Simulation summary

At the r²SCAN on HSE06 geometries level, a N-for-O substitution complexed with a Zn-for-Sn substitution in tetragonal rutile tin dioxide (charge 0, spin 1/2, about C1 symmetry, nucleus: Sn with 5 O at 2.02 to 2.11 Å and 1 N at 2.16 Å, 2.16 Å from the atom with the most spin) (remark: the isotropic part lacks core polarization) shows an isotropic ¹¹⁹Sn hyperfine coupling constant A_iso of 345 MHz and an A_dip(¹¹⁹Sn) (A∥ = A_iso + 2A_dip) of 9.92 MHz.